Computed values

S impurity at the Sigma 11 (113) symmetric tilt boundary about [11̄0] in fcc Ag, one impurity atom per 0.70 nm² / PBEsol (remark: the same calculation in r2SCAN missed its lab check) / impurity segregation energy from substitutional solution in bulk silver, energetically most favourable site (negative if bound) -0.13 eV